r2SCAN with semicore states run on low-density a-InGaZnO4 model with ρ = 5.24 g·cm⁻³, Zn atom (bonded to 3 O at 1.83 to 1.93 Å), quenched, defect-free, sample ID 6 (remark: such values missed their lab check; a learned potential made the glass) finished: zinc-67 quadrupolar coupling C_Q = 55.5 MHz